First-principles data

Q: What does DFT (PBEsol) give for Zn3Pt6CoNi2 (C2/m, no. 12)?
A: The mean distance between the zinc site and the 12 closest atoms is 2.671 Å.

Task: estimate the MACE-MPA-0+D3(BJ) (machine-learned potential) result for Al2Ga2SbAs3 (Pmm2) (+0.75% biaxial strain in the (001) plane) (remark: without LO-TO splitting).
Answer: highest optical phonon frequency at Γ 344 cm^-1

Q: What does mBJ+SOC give for bct Si (I4/mmm, no. 139)?
A: The calculated energy band gap is 0.97 eV.
Measurements on Si (adamantine, Fd-3m) find a band gap of 1.12 eV (300 K).

Q: What does DFT (LDA) give for PbCdSe2 (R3m, no. 160)?
A: The electron band mass is 0.24 m0.

Q: What does DFT (PBEsol) give for ordered AlAs0.4P0.6 (R3m, no. 160) (+1.5% biaxial strain in the (0001) plane)?
A: The calculated energy band gap is 1.27 eV.

Q: What does WC give for La2Cu2Sn (Cmmm)?
A: The density of states within about 0.2 eV of the Fermi energy is 0.798 states/eV per atom.

Task: estimate the DFT (r2SCAN) result for ordered InP0.25As0.25Sb0.5 (R3m, no. 160).
Answer: volume 31.1 Å^3/atom

Task: estimate the AM05 result for IrRu3 (Pmmm).
Answer: formation enthalpy 0.03 eV per atom